Computed values

| compound | symmetry | system | functional | ionization energy [eV] |
|---|---|---|---|---|
| Cd2ZnSeTe2(100) surface | Cmc21 | 6.6 Å film | HSE06 | 6.05 |
| CuCdAlS3(010) surface | Cm | 5.7 Å film | HSE06 | 5.98 |
| Gd2Si2O7 (gadolinium disilicate) | P21/c | (010) surface, 11.0 Å film | r2SCAN | 6.25 |
| In3GaN2As2(010) surface | Cm | 9.6 Å film | EV93 | 4.48 |
| Na3BrI2(110) surface | I4/mmm | 9.4 Å film | WC | 6.12 |
| HfSSe | C2/m | sheet, 2 layers | mTASK | 6.24 |
| InNbO4 (indium orthoniobate) | C2/m | (110) surface, 11.1 Å film | HSE06 | 7.99 |
| LiLuTe2(11-20) surface | P-3m1 | 6.3 Å film | LDA | 5.30 |